Calculated properties

formula	symmetry	case	method	computed band gap [eV]
Ga2O8PTa	Cmmm, orthorhombic	at 6 gigapascals	mBEEF	1.97